Formula  Case  Theory  Remark  Result
initially bare Al(110), then modified (added Br: 17.8 per nm²)  recoil ejection of Br from the surface, kick along the outward normal to the Br atom, which has 1 Br-Al bond to the surface and is outermost, 0.90 nm² cell at 0 K, one trajectory after a recoil of 5.424 eV, the departing fragment being the kicked atoms with any ligands that hung on them, less any that have broken away  r²SCAN molecular dynamics  -  surface-ward force on the departing fragment at 168.86 fs 1.78 eV/Å; surface-ward force on the departing fragment at 200.03 fs 1.67 eV/Å; surface-ward force on the departing fragment at 261.52 fs -1.56 eV/Å; surface-ward force on the departing fragment at 292.68 fs 1.51 eV/Å
aminated m-HfO₂(001) surface, with 3.8 nm⁻² bridging NH₂ and 3.8 nm⁻² bridging OH  recoil ejection of Hf from the surface, kick along the outward normal to the Hf atom, which has 5 Hf-O and 1 Hf-N bonds to the surface and lies 2.15 Å below the highest atom, 1.06 nm² cell at 0 K, one trajectory after a recoil of 12.29 eV, the departing fragment being the kicked atoms with any ligands that hung on them, less any that have broken away  r²SCAN molecular dynamics  may be off, as the trajectory didn't conserve energy well  surface-ward force on the departing fragment at 206.8 fs -1.30 eV/Å; surface-ward force on the departing fragment at 260.8 fs -1.53 eV/Å; surface-ward force on the departing fragment at 325.3 fs -0.11 eV/Å; surface-ward force on the departing fragment at 394.3 fs -1.96 eV/Å; surface-ward force on the departing fragment at 454.3 fs 0.03 eV/Å; surface-ward force on the departing fragment at 515.8 fs 1.89 eV/Å